* gallium on the hafnium site near the interface of a-HfO2 on a-InGaZn4O7, 0.4 Å into the amorphous HfO2 from interface 2, at a site bonded to 7 O: TASK (remark: one site in one model; a metastable level in HSE06; the same calculation in HSE06 missed its lab check) thermodynamic transition level ε(0/-1) relative to the valence band maximum of amorphous InGaZn4O7 0.07 eV